formula & symmetry & case & functional & remark & result & experiment \\
\hline
Ta₂NbGa₂ (100) surface & P4/mbm & film 3.4 angstroms in thickness & DFT (PBEsol) & - & DOS near EF (about ±0.2 eV) 0.952 states/eV per atom & - \\
pyrite-type palladium pernitride & - & Va_N⁰, 48-atom simulation cell, Pd-rich chemical potentials & PET-OMat-S (machine-learned potential) & - & defect formation enthalpy ΔHf 2.06 eV & - \\
Ir (iridium) & P6₃/mmc & (0001) slab, film 11.1 angstroms in thickness & DFT (r2SCAN) & - & work function 5.64 eV & Ir (A1 (fcc), Fm-3m): work function = 5.03 eV (thermionic emission) \\
Sn2Ge3STe4 & Cm & - & MACE-MPA-0 (machine-learned potential) & - & volume 29.1 Å³/atom & - \\
Zr₂CuZn₆ (0001) surface & P3̄m1 & film 11.0 angstroms in thickness & r2SCAN+SOC & - & DOS near EF (about ±0.2 eV) 0.807 states/eV per atom & - \\
Cs₂Ga₂As₂O & - & (110) film, film thickness ~8 Å, plane indexed on the ordered lattice & TASK & - & valence band maximum below the vacuum level 2.95 eV & - \\
ZrFe₃B₂ & P6/mmm & N_B, substituted fraction x = 1/12 & DFT (PBEsol) & - & substitution energy E_sub 0.50 eV & - \\
Pb5Sn2Se7 & P-1 & neutral Pb-on-Se antisite (next to 4 Pb and 2 Sn), 28-atom cell, from the pure elements & vdW-DF3-opt1 & doubtful: it includes the strain energy of another functional's geometry & defect formation enthalpy ΔHf 2.57 eV & - \\